formula; space group; case; theory; q_Bader(Hf) for one atom 1.9 Å from the defect center [e]; q_Bader(O) for one atom 2.4 Å from the defect center [e]; q_Bader(Hf) for one atom 2.6 Å from the defect center [e]; q_Bader(O) for one atom 2.6 Å from the defect center [e]; q_Bader(O) for one atom 2.8 Å from the defect center [e]; q_Bader(O) for one atom 2.9 Å from the defect center [e]
monoclinic hafnium(IV) oxide; P2_1/c, No. 14; S_O–F_O complex, O site (3 × Hf, 2.04–2.14 Å), q = +1; r2SCAN meta-GGA; 2.54; -1.30; 2.66; -1.35; -1.35; -1.35